DFT results

Within PBEsol, tetragonal BeInAlS4 (space group I-4) is found to have an isotropic shear modulus μ (Hill approximation) of 28.60 GPa, a Hill-averaged Young's modulus of 72.34 GPa, an elastic tensor component C11 of 75.33 GPa, an elastic tensor component C12 of 36.36 GPa, an elastic tensor component C13 of 41.43 GPa and an elastic tensor component C33 of 72.19 GPa. Within PBEsol, ZrTiPt2Si2 (space group P-4m2) is found to have an average electron effective mass of 0.50 m₀. Within r2SCAN, rhombohedral In2Al3As3P2 (space group R3m) (external pressure of 1.5 GPa) is found to have a lattice constant a of 4.054 angstrom, a unit cell dimension c of 49.58 angstrom, a crystallographic density Dx of 4.217 g/cc, a mean nearest-neighbour distance of 2.422 angstrom, a distance from aluminum to the closest atom in its first coordination shell of 2.343 angstrom and a maximum distance from Al to its first-shell neighbors of 2.468 angstrom. rhombohedral MgCd2InPd6Si2 (space group R3m) was studied in PET-OMat-S (machine-learned potential) (remark: doubtful: the cell and its end members may not have kept one structure), where its MgCdPd3Si–CdInPd3Si mixing energy (R3m endmembers as reference) equals -0.869 meV atom⁻¹.